Hf₃PbO₈ in Immm was studied in r2SCAN meta-GGA, where its maximum phonon frequency at Γ (simulation cell) equals 769.7 1/cm.

In₂AsSb in P3m1 was studied in DFT-LDA, where its formation energy from the elements equals -0.12 eV atom⁻¹.

Ti₂Ni₂GeSi in R3m was studied in DFT-LDA, where its theoretical energy gap equals 0.75 eV.

AlB₂N₃ in P3m1 (+1% [112̄0] uniaxial strain) was studied in mBJ, where its theoretical minimum direct band gap equals 5.701 eV.

lead zirconate titanate 50/50 (Pb₂ZrTiO₆) in Cm ((010)-plane biaxial strain: -1.5%) was studied in HISS, where its theoretical minimum direct band gap equals 4.203 eV, its energy relative to the unstrained structure equals 4.978 meV atom⁻¹ and its mean biaxial stress (tension positive) equals -4.016 GPa.

W₄S₅Se₃ in P3m1 (under 1 GPa pressure) was studied in HSE06+D3(BJ), where its softest optical mode frequency at q = 0 (negative if unstable) equals 24.73 1/cm.

Within DD-r²SCANH, NaSbSSe in R3m (in the NaIrSSe lattice) is found to have a theoretical minimum direct band gap of 1.339 eV.

Within vdW-DF2, CdHg3Se3Te in R3m is found to have a volume of 34.9 Å3/atom.

MnIr₂ in Cmmm (+1.2% [010] uniaxial strain) was studied in r2SCAN meta-GGA, where its softest optical mode frequency at q = 0 (negative if unstable) equals 97.74 1/cm.

SrPtWO₆ in P312 was studied in r²SCAN+D3(BJ)-ATM, where its static k value equals 13.6.

Within rVV10, N₂S₃O in Cc (under 8 GPa pressure) is found to have a theoretical energy gap of 1.76 eV.

Ag2GaAlO4 in Pmma was studied in r2SCAN meta-GGA, where its formation energy from the elements equals -1.80 eV atom⁻¹.

Within rVV10, KLi₂Bi in Pmmn is found to have a bulk elastic modulus of 16 GPa.

CrIr₅ in Cmmm was studied in MACE-MPA-0 (machine-learned potential), where its formation energy from the elements equals -0.13 eV atom⁻¹.

Within HSE06 hybrid DFT, Mg3Zn3S2Te3Se in Cm (-2% uniaxial strain along [010]) is found to have a theoretical minimum direct band gap of 2.327 eV.

Ag₃Tl₂BiO₆ in C2/m ((100)-plane biaxial strain: -0.8%) was studied in vdW-DF-cx, where its volume equals 17.3 Å3/atom.